compound & space group & functional & bulk modulus [GPa] \\
\hline
Ga$_2$AlCo$_3$Mn$_3$Ta$_3$ & Imm2 & PBEsol & 232 \\
BiInS$_2$ & P2$_1$/m & PET-OMAD-S (machine-learned potential) & 43 \\
ZnAgCuBr$_4$ & P222 & r²SCAN & 22 \\
NaRbCsAs & P6$_3$mc & PBEsol & 13 \\
NbTa$_2$Si$_2$ & P4/mbm & PET-OMAD-S (machine-learned potential) & 193 \\
Zn$_3$AgRh$_2$ & Cmmm & PET-MAD-S 1.6 (machine-learned potential) & 151 \\
PtRh$_8$ & I4/mmm & PBEsol & 296 \\
Na4In4AsP3 & P1 & PBEsol & 33 \\
Ba4Cd2As3P & Cm & PET-OMat-S (machine-learned potential) & 37 \\
ordered Sr$_{2.5}$Ca$_{0.5}$Zn$_2$Ga & P3m1 & MACE-MPA-0 (machine-learned potential) & 27 \\
ordered HfSe$_{0.5}$Te$_{1.5}$ & P-3m1 & r2SCAN+D3(BJ) & 27 \\
Pt$_3$NiPd$_8$ & P1 & SevenNet-l3i5 (machine-learned potential) & 181 \\
InCu$_6$O$_8$ & Fm-3m & SevenNet-l3i5 (machine-learned potential) & 140 \\
Zr$_4$Mg$_5$ & I4/mmm & SevenNet-l3i5 (machine-learned potential) & 56 \\
AlMoCrV$_3$ & I4/mmm & SevenNet-l3i5 (machine-learned potential) & 209 \\
Rb₂KNb₃O₉ & P3m1 & PBEsol & 113 \\